DFT (LDA) predicts that GaAl2In3P3Sb3 in Pmm2, orthorhombic (remark: doubtful: it includes the strain energy of another functional's geometry) has a mixing enthalpy with respect to Pmm2 GaAl5P3Sb3 and Pmm2 GaIn5P3Sb3 of 1.127 meV/atom. TM gives GaAlIn4P3Sb3 in Pmm2, orthorhombic a mixing enthalpy with respect to Pmm2 GaAl5P3Sb3 and Pmm2 GaIn5P3Sb3 of -6.971 meV/atom.